NdNiRuAsP (P4/nmm, tetragonal)
functional: DFT (r2SCAN)
ΔEf: -0.97 eV atom⁻¹

SbO(AsO4) (Pnma, orthorhombic)
functional: r²SCAN+rVV10
ΔEf: -1.42 eV atom⁻¹

rhombohedral BTO
functional: DFT (r2SCAN)
ΔEf: -3.42 eV atom⁻¹
lab value: BaTiO3 (P4mm): formation enthalpy -1659.8 kJ/mol (298 K)

Pa2C2BrCl (P4mm, tetragonal)
functional: DFT (r2SCAN)
ΔEf: -1.21 eV atom⁻¹

CrW3O12 (P1, triclinic), without spin polarization
functional: r²SCAN+rVV10
ΔEf: -2.12 eV atom⁻¹

TbW2Si2C (P4/mmm)
functional: DFT-PBEsol
ΔEf: -0.42 eV atom⁻¹

Sr2MnFeO6 (Fm-3m)
functional: r²SCAN+U
ΔEf: -2.37 eV atom⁻¹

ScInO3 (Ibca)
functional: DFT (r2SCAN)
ΔEf: -2.83 eV atom⁻¹

Ti(HPO3)2 (P-3, trigonal)
functional: r²SCAN+rVV10
ΔEf: -2.19 eV atom⁻¹

SrGa2O4 (P6322)
functional: DFT (r2SCAN)
ΔEf: -2.37 eV atom⁻¹

RbGe2F5 (Ima2, orthorhombic)
functional: r²SCAN+rVV10
ΔEf: -2.44 eV atom⁻¹

Cs2Zr2O5 (C2/m)
functional: DFT (r2SCAN)
ΔEf: -2.99 eV atom⁻¹

LaAgSi (P63/mmc, hexagonal)
functional: DFT (r2SCAN)
ΔEf: -0.62 eV atom⁻¹

AlHF2 (Cc, monoclinic)
functional: DFT (r2SCAN)
ΔEf: -2.57 eV atom⁻¹

HoAl3C3 (P63/mmc, hexagonal)
functional: DFT (r2SCAN)
ΔEf: -0.46 eV atom⁻¹

InOCl (P4/nmm)
functional: HSE06+D3
ΔEf: -1.37 eV atom⁻¹